DFT results

SiP (space group R3m, rhombohedral)
functional: RPA@r²SCAN
energy relative to the R-3m phase: 2.14 meV per atom

ZrSe2 (space group P63/mmc, hexagonal)
functional: r²SCAN+D3(BJ)
energy relative to the R-3m phase: 159.0 meV per atom

CaMgS2 (space group P4/mmm, tetragonal)
functional: RPA@r²SCAN
remark: doubtful: it includes the strain energy of another functional's geometry
energy relative to the R-3m phase: 55.58 meV per atom

Sr2SeTe (space group P4/mmm, tetragonal)
functional: r2SCAN meta-GGA
energy relative to the R-3m phase: 25.47 meV per atom

Y2C (space group P-3m1, trigonal)
functional: HSE06 hybrid DFT
remark: doubtful: it includes the strain energy of another functional's geometry
energy relative to the R-3m phase: 35.43 meV per atom

Bi2Te3 (space group R3m, rhombohedral)
functional: GFN1-xTB (tight binding)
energy relative to the R-3m phase: -11.50 meV per atom

Ca2SeTe (space group R3m, rhombohedral)
functional: AM05
remark: doubtful: it includes the strain energy of another functional's geometry
energy relative to the R-3m phase: 71.07 meV per atom

AgAlS2 (space group R3m)
functional: HSE06 hybrid DFT
remark: doubtful: it includes the strain energy of another functional's geometry
energy relative to the R-3m phase: 33.67 meV per atom

ScAuS2 (space group P3m1, trigonal)
functional: rSCAN
remark: doubtful: it includes the strain energy of another functional's geometry
energy relative to the R-3m phase: 145.3 meV per atom

AgRhS2 (space group R3m, rhombohedral)
functional: SevenNet-l3i5 (machine-learned potential)
energy relative to the R-3m phase: 30.33 meV per atom

InS (space group Fm-3m, cubic)
functional: RPA@r²SCAN
energy relative to the R-3m phase: 149.3 meV per atom

AgAlO2 (space group I-42d, tetragonal)
functional: HSE06 hybrid DFT
remark: doubtful: it includes the strain energy of another functional's geometry
energy relative to the R-3m phase: 40.93 meV per atom

AuAlS2 (space group Ibam)
functional: LDA (VWN)
remark: doubtful: it includes the strain energy of another functional's geometry
energy relative to the R-3m phase: 69.63 meV per atom

GaS (space group P63/mmc), started as NiAs type
functional: RPA@r²SCAN
energy relative to the R-3m phase: 419.6 meV per atom

BSe (space group Fmm2, orthorhombic)
functional: optPBE-vdW
energy relative to the R-3m phase: 19.66 meV per atom

Mg2SSe (space group P3m1, trigonal)
functional: r2SCAN meta-GGA
energy relative to the R-3m phase: -0.23 meV per atom